formula  symmetry  system  theory  remark  isotropic ⁶⁹Ga hyperfine coupling a [MHz]  axial ⁶⁹Ga hyperfine coupling b (A∥ = a + 2b) [MHz]
GaN  -  P_N–F_N center, charge +1, spin 1/2, about C1 symmetry, nucleus: Ga with 4 N at 1.94 to 1.95 Å, 3.14 Å from the atom with the most spin  PBEsol on HSE06 geometries  this charge is never the stable one; the isotropic part lacks core polarization  58.1  3.19
GaAs  -  Te_As–Ga_As center, charge 0, spin 1/2, about Cs symmetry, nucleus: Ga with 4 Ga at 2.38 to 2.56 Å, part of the defect and with the most spin  DD-PBE0 on HSE06 geometries  the isotropic part lacks core polarization  -34.7  67.9
beta-Ga2O3  C2/m  Rh_Ga, charge +1, spin 1/2, on the Ga site with 6 O at a mean 2.00 Å, about Cs symmetry, nucleus: Ga with 4 O at 1.82 to 1.90 Å, 3.34 Å from the atom with the most spin  r2SCAN on HSE06 geometries  the isotropic part lacks core polarization; in a test radical the isotropic part was over 25% off the all-electron value  19.3  2.84